Simulation summary

Q: What does BEEF-vdW give for NaHS in P21/m?
A: The formation energy is -0.73 eV/atom.
When NaHS (R-3m) is measured, the formation enthalpy is -236.4 kJ/mol (298 K).